Calculated properties

| Formula | Space group | Case | Method | Remark | Highest phonon energy [meV] |
|---|---|---|---|---|---|
| Mn2NbTa | P4/mmm | - | PBEsol with spin–orbit coupling | - | 37 |
| Ti5CN4 | R-3m | - | r²SCAN | - | 87 |
| Y5As4P | I4/m | - | r²SCAN | - | 34 |
| Cu5Si (pentacopper silicide) | P-62m | - | r²SCAN | - | 37 |
| Lu4PdGa12 | Im-3m | - | r²SCAN | - | 27 |
| Ta2C (tantalum hemicarbide) | Pnnm | - | r²SCAN | - | 91 |
| Al3Au4 | I4/mmm | - | r²SCAN | - | 44 |
| zinc-blende GaP | F-43m | electrons | PBEsol on HSE06 bands | The power factor isn't converged with the carriers' mesh of wavevectors | 48 |
| Cr2Ta | Fd-3m | - | r²SCAN | - | 52 |
| MgNb2B6 | P6/mmm | - | r²SCAN | - | 110 |
| L21 SnNi2Mg | - | - | PBEsol with spin–orbit coupling | - | 37 |
| RhYGe2 | Immm | - | r²SCAN | - | 34 |
| HfVSi | P4/nmm | - | r²SCAN | - | 49 |
| La2Ru3RhSi4 | P-4m2 | - | r²SCAN | - | 49 |
| Ga12PtY4 | Im-3m | - | PBEsol with spin–orbit coupling | - | 28 |
| PdHf2 | I4/mmm | - | r²SCAN | - | 22 |
| L12 Pd3Y | Pm-3m | - | r²SCAN | - | 24 |
| half-Heusler CuMgSb | F-43m | - | PBEsol with spin–orbit coupling | - | 33 |
| Rh2LaB2C | I4/mmm | - | r²SCAN | - | 150 |
| L21 InZrNi2 | - | - | r²SCAN | - | 26 |
| IrBa2O3 | Immm | - | PBEsol with spin–orbit coupling | - | 100 |
| CuAl2-type Ta2Ni | I4/mcm | - | PBEsol with spin–orbit coupling | - | 43 |
| AlIn7P8 | F-43m | p-type carriers | PBEsol on HSE06 bands with spin–orbit coupling | - | 50 |
| LaPdPb | P-62m | - | PBEsol with spin–orbit coupling | - | 20 |